Crystal, Space group, Case, Functional, Remark, Formation enthalpy [eV]
low quartz (silica), -, "neutral V_Si, in the silicon-rich limit, using a cell of 27 atoms", DFT-PBEsol, -, 16.33
tantalum tin selenide (TaSnSe₄), P3̄m1, "neutral V_Se (next to 3 Ta), 24-atom supercell, referenced to the pure elements", optB88-vdW, doubtful: it includes the strain energy of another functional's geometry, 2.55